formula & space group & system & theory & remark & result \\
\hline
(001)-oriented trirutile-type MgTa$_{2}$O$_{6}$ surface & - & 18.4 Å film & DFT (PBE) & doubtful: it includes the strain energy of another functional's geometry & specific surface energy 1.99 J m⁻² \\
GaBAl$_{2}$N$_{2}$P$_{2}$ & No. 6 & - & DFT (PBEsol) & - & electron effective mass m* 0.36 m_0 \\
hafnium titanium tantalum silicide (HfTiTa$_{2}$Si$_{8}$) & No. 6 & neutral Si vacancy ($\mathrm{V_{Si}}$) (site 5 of 8), 24-atom cell, from the pure elements & DFT (PBE) & - & E$_{form}$ -0.26 eV \\
(100)-oriented monoclinic WP$_{2}$ surface & - & 7.4 Å film & PW91 & - & vacuum work function 4.60 eV \\
potassium sodium gallium phosphide (K$_{2}$NaGaP$_{2}$) & No. 15 & - & DFT (PBEsol) & - & theoretical largest gap near E$_{F}$ 1.245 eV; theoretical energy of the lowest unoccupied state relative to the highest occupied state 1.245 eV \\
ordered Sb$_{2}$S$_{1.5}$Te$_{1.5}$ & - & neutral Sb vacancy ($\mathrm{V_{Sb}}$) (next to 1 S and 5 Te) in a sheet, 20-atom cell & DFT (PBEsol) & doubtful & vacuum work function 5.75 eV \\
cotunnite-type CaH$_{2}$ & No. 62 & - & revPBE & - & theoretical largest gap near E$_{F}$ 3.127 eV; theoretical energy of the lowest unoccupied state relative to the highest occupied state 3.127 eV \\
Hf$_{2}$Pd intermetallic & No. 139 & (100) surface, 4.9 Å film & DFT (PBEsol) & - & mean NN distance 2.794 Å; film thickness measured between the outermost atomic centers 3.268 Å; shortest interatomic contact 2.753 Å \\
hafnium molybdenum nitride (HfMoN$_{2}$) & No. 187 & neutral Mo vacancy ($\mathrm{V_{Mo}}$), 32-atom cell & DFT (PBEsol) & - & average nearest-neighbor outward relaxation at the defect site 0.191 Å; largest atomic shift in the host crystal 0.345 Å \\
magnesium cadmium calcium oxide (MgCdCaO$_{3}$) & No. 12 & - & SevenNet-0 (machine-learned potential) & - & heat of formation -2.17 eV/atom \\
indium gallium arsenide (In$_{5}$GaAs$_{6}$) & No. 8 & (010) surface, 6.5 Å film & DFT (PBE) & - & specific surface energy 0.50 J m⁻² \\
Al$_{2}$B$_{2}$PN$_{3}$ & No. 44 & - & PBE+D3(BJ) & doubtful: the cell and its end members may not have kept one structure & AlBN$_{2}$–AlBP$_{2}$ mixing energy (Imm2 endmembers as reference) 65.75 meV/atom \\
zinc manganese telluride (ZnMnTe$_{2}$) & No. 149 & - & DFT (PBE) & not the ground state & density 6.475 g/cm^3; mean NN distance 2.875 Å; unit-cell parameter a 7.133 Å; unit-cell parameter c 6.556 Å; average distance d$_{avg}$ from Zn to the 6 nearest atoms 2.904 Å \\
KRb3Ni2O4 & Amm2 & - & PBE+U & - & maximum local spin moment 1.524 μB \\
ordered Hf$_{0.5}$Zr$_{0.5}$C & No. 166 & - & DFT (PBEsol) & - & unit-cell parameter a 3.280 Å; unit-cell parameter c 16.07 Å; density 9.778 g/cm^3; mean NN distance 2.314 Å; shortest interatomic contact 2.308 Å \\
Mo3ReS8 & Imm2 & Sb atom occupying a S lattice site (site 2 of 4), 6.25% Sb & optB88-vdW & doubtful & average DOS within approximately ±0.4 eV of the Fermi level 0.160 states/eV per atom \\
CoFe intermetallic & No. 166 & (11$\bar{2}$0) surface, 6.3 Å film & DFT (PBE) & - & average DOS within approximately ±0.2 eV of the Fermi level 1.269 states/eV per atom; spin polarization ratio near the Fermi energy -73.66 %; maximum local spin moment 2.924 μB \\
niobium titanium molybdenum nitride (Nb$_{2}$TiMoN$_{4}$) & No. 164 & - & DFT (PBE) & - & average DOS within approximately ±0.4 eV of the Fermi level 0.494 states/eV per atom \\
Na4Pd3AuPb4 & C222 & neutral Na vacancy, 24-atom cell, from the pure elements & SevenNet-0 (machine-learned potential) & - & E$_{form}$ 0.66 eV \\
Cs$_{4}$CaPbSn$_{2}$Br$_{12}$ & No. 139 & - & HSE06@PBE & - & theoretical E$_{g}$ 1.86 eV \\
(11$\bar{2}$0)-oriented AlBN$_{2}$ surface & No. 156 & 7.1 Å film & HSE06 hybrid DFT & - & theoretical direct gap E$_{g}$,dir 3.578 eV \\
In2Al2N3P & Cm & (010) surface, 5.3 Å film & DFT (PBEsol) & - & mean NN distance 1.967 Å; film thickness measured between the outermost atomic centers 4.348 Å; shortest interatomic contact 1.796 Å \\
hafnium tin oxide (HfSn$_{3}$O$_{8}$) & No. 65 & (010) surface, 10.3 Å film & SevenNet-0 (machine-learned potential) & - & specific surface energy 1.10 J m⁻² \\
orthorhombic SiSe$_{2}$ & - & neutral Se on the Si site ($\mathrm{Se_{Si}}$), 36-atom cell & PBE+D3(BJ) & - & average nearest-neighbor outward relaxation at the defect site 0.223 Å; largest atomic shift in the host crystal 0.393 Å \\